According to PBEsol on HSE06 geometries, a Nb-on-Si substitution in zinc-blende SiGe (an ordered alloy, charge -1, spin 1, about Td symmetry, nucleus: Nb with 4 Ge at 2.53 Å, part of the defect and with the most spin) (remark: transition-metal guests' couplings missed their lab check; the orbital term is left out, and may be large) has a dipolar ⁹³Nb hyperfine coupling T (A∥ = A_iso + 2T) of 0.00 MHz. According to r2SCAN meta-GGA, a B-on-Si substitution paired with a Ge-on-Si substitution in alpha-quartz SiO₂ in No. 154 (net spin 1 μB at charge -2 and 0 μB at charge -3, in a metastable form at charge -3) (remark: one charge is never the lowest (negative U); the pair isn't bound at some charges; an unsure charge correction; one vibration describes it poorly; such barriers missed their lab check, and real ones can be far lower) has a classical electron-capture energy barrier from the crossing of the configuration-coordinate curves, initial charge -2 of 0.60 eV, a Marcus barrier for electron capture in charge state -2 of 0.31 eV and an activation barrier for capture of a hole at charge -3, Marcus model of 2.20 eV. At the PBE0-D3(BJ)//ωB97X-D3(BJ) level, the gas-phase ion-pair formation e⁻ + Hf(NMe2)(OH)2 → Hf(OH)2⁻ + NMe2⁺ (rearranged) + e⁻ (remark: not checked against measurements) shows a thermochemical threshold E_th(0 K) of 9.48 eV. According to r2SCAN ΔSCF on r2SCAN+rVV10 geometries, a surface O atom (bonded to 3 Hf, and to Zr of the adsorbate; 1.5 Å below the adsorbate-free surface's top heavy atom) beside the adsorbed product of the step O-H* + O-Zr(C5H5)(NMe2)2* → (O)2Zr(C5H5)(NMe2)* + HNMe2 (earlier: ZrCp(NMe2)3 binds at O-H and loses NMe2 as HNMe2) on hydroxylated monoclinic HfO2(-111), with 2.3 terminal OH and 2.3 bridging OH per nm² (coverage 0.76 per nm²) (remark: its lab check passed, but had no case like this; the product may have lower forms) has an O 1s BE (vs. E_vac of the adsorbate-free surface, one-point calibration to experiment) of 535.22 eV, an O 1s core-level shift with respect to the substrate line of 0.02 eV, an initial-state part of BE(O 1s) − BE(substrate O 1s) of 0.04 eV and a ΔBE_final(O 1s) vs. substrate peak of -0.02 eV. At the RPBE on r2SCAN geometries level, silver impurity atoms dissolved in ZrB₂ in No. 191 (rich limits set by the pure elements or spontaneous vacancies, ignoring other compounds) (remark: not checked against measurements; may not be converged with the cell's size; this route is in doubt) shows an activation energy for interstitial diffusion at equilibrium under Zr-rich conditions, referenced to the most stable site of 9.29 eV and an activation energy for interstitial diffusion at equilibrium under B-rich conditions, referenced to the most stable site of 10.61 eV. According to r2SCAN with semicore states, an O atom (bonded to 3 In and 1 Ga at 2.10 to 2.21 Å) (the lower in coupling of 2 such) in amorphous In-Ga oxide (In:Ga = 3:1) (defect-free, quenched sample 8) (remark: such values missed their lab check; a learned potential made the glass) has a ¹⁷O quadrupolar coupling constant C_Q of -1.70 MHz. At the r2SCAN+rVV10 level, the reaction GaCH3* → Ga* + CH3* (decomposition of an adsorbed fragment; the group's CH3 moves to a surface Ge atom that is three or more bonds from its site) bridging neighbouring atoms of two dimers in one row (Ge and Ge) on Ge(001)-(2×1) with no spectator adsorbates around the reaction site (2.56 nm² cell) (remark: this method missed its lab check on barriers) shows an E_a of 0.72 eV and a reverse barrier height E_b,rev of 1.02 eV. According to ωB97M-V//ωB97X-D3(BJ), gaseous ScCl3(PMe3) (name: trichloro(trimethylphosphine)scandium) has a Sc 3d contribution to the orbital occupied by the extra electron at the optimized anion geometry of 60 %, a Sc 4s contribution to the orbital occupied by the extra electron at the optimized anion geometry of 11 %, a share of the attached electron's orbital in the relaxed anion not accounted for by the isolated atoms' occupied shells of 20 % and a root-mean-square (RMS) radius of the orbital occupied by the extra electron in the geometry-optimized anion of 1.7 Å. According to rev-vdW-DF2, CH3O adsorbed on Mo(110) precovered with 10.7 O per nm² (1.12 nm² cell) (remark: the layer rearranges into a lower form than its reference; the layer has a lower arrangement that the search missed) has a shortest O–Mo bond length between adsorbate and surface of 2.09 Å, an intra-adsorbate C–H bond length of 1.10 Å and an intra-adsorbate C–O bond length of 1.45 Å. According to r2SCAN+rVV10, a free-standing Hf₀.₅Zr₀.₅O₂ slab (parent phase: polar orthorhombic Pca21, orientation: (011), cation layers: 8) (polar axis c, Hf and Zr in alternate planes, at -1.5% biaxial strain, bare) (remark: not checked against measurements; it may have no barrier to the lower form; only metastable) has a polar displacement at the film centre normalised to bulk, projected on the bulk polarisation direction of 48 %, a magnitude of the in-plane cation–anion polar displacement at the film center of 0.155 Å and a polar displacement of cations relative to anions at the film center, toward the positive surface of 0.057 Å. According to optB88-vdW on rev-vdW-DF2 geometries, an ordered monolayer of the phosphonic acid C11H23O3P (R-PO(OH)2 → RPO3H* + ½ H2, R = undec-10-enyl) on pristine Ir(111) (3.93 molecules per nm², 1 per cell) (remark: this kind of calculation missed its lab check; such changes were mostly too negative; noisy by about 0.05 eV) has a ΔWF upon coating of -1.81 eV. At the B3LYP-D4/C-PCM level, the intermediate in the aqueous cleavage of the Si-O bond of SiF-O at a corner of the cube Si8O12, whose other corners bear H (a cluster model of SiO2) by HF with H3O⁺ (3 further explicit waters, etchant at 1 mol/L, its parts already together, associative path; at this point: adduct) shows an internuclear distance of the scissile Si–O bond to the leaving group of 1.702 Å.